First-principles data

1. W3MoO12 [Pmm2]: DFT-PBE (remark: doubtful) harmonic mean of the directional hole effective masses 1.684 mₑ